DFT results

crystal, case, theory, remark, result
"fluorinated bixbyite In2O3(111), with 3.4 F per nm²", "ligand transfer F* + AlCl(CH3)2 → Cl* + AlF(CH3)2, which hands Cl to a top In atom (originally bonded to 3 O and 3 F), 1.78 nm² cell", r2SCAN+rVV10, the reagent may bind far more strongly at the surface's O, zero-point correction to the adsorption energy before reaction 0.02 eV
α-quartz SiO2(0001) with 9.7 F per nm², "etch step (*O)SiF3 + CH3F(g) → *OCH3 + SiF4(g) (CH3F breaking the last Si-O back bond; once the site has reacted with 1 HF), 1.44 nm² cell", r2SCAN+rVV10, -, zero-point correction to the adsorption energy before reaction 0.03 eV
(2×1)-reconstructed Si(100) carrying one H on every dimer atom, "etch step (*Si)2SiI2 + I(g) → (*Si)SiI3 + *Si• (I• breaking the Si-Si back bond; once the site has reacted with 1 HI), 1.18 nm² supercell", r2SCAN+rVV10, without the halogen atom's spin-orbit coupling, zero-point correction to the adsorption energy before reaction 0.01 eV
bare 4H-SiC(11-20), "etch step Cl2(g) → 2 Cl (each on 1 Si) (Cl2 breaking its Cl-Cl bond), 1.07 nm² cell", r2SCAN+rVV10, -, zero-point correction to the adsorption energy before reaction 0.02 eV
"Si0.5Ge0.5(100): OH on each dimer Si, H on each dimer Ge, on alternate sides of the row", "etch step (*GeH)(*Si)2Si(OH) + HCl(g) → (*Si)2SiCl(OH) + *GeH2 (HCl breaking the Si-Ge dimer bond), before the step the site Si has bonds of 1.66 (to O), 2.35 and 2.37 (to Si) and 2.47 Å (to Ge), 1.22 nm² slab cell", r2SCAN+rVV10, one random arrangement of the alloy, zero-point correction to the adsorption energy before reaction 0.05 eV; zero-point correction to the reaction energy (from the separated reactants to the product) 0.07 eV